Calculated properties

r2SCAN on HSE06 geometries predicts that Ga-site W in β-gallium oxide (charge 0, spin 3/2, on the Ga site with 6 O at a mean 2.00 Å, about Cs symmetry, nucleus: Ga with 4 O at 1.82 to 1.86 Å, 3.4 Å from the atom with the most spin, mean of 2 alike) has a quadrupole coupling eQVzz/h of ⁶⁹Ga of 18.5 MHz and a net spin on the atom (in its Voronoi cell) of 0.008 electrons.

hybrid DFT (HSE06) gives B on Ga's site next to Mn on Ga's site in wurtzite GaN [P63mc] (charge +1, spin 3/2, about C1 symmetry, nucleus: Ga with 4 N at 1.94 to 1.98 Å, 3.12 Å from the atom with the most spin) a quadrupole coupling eQVzz/h of ⁶⁹Ga of 12.2 MHz, a field-gradient asymmetry η of 0.37, a net spin on the atom (in its Voronoi cell) of 0.011 electrons, a net s spin on the atom (in its PAW sphere) of 0.004 electrons and a net p spin on the atom (in its PAW sphere) of 0.007 electrons.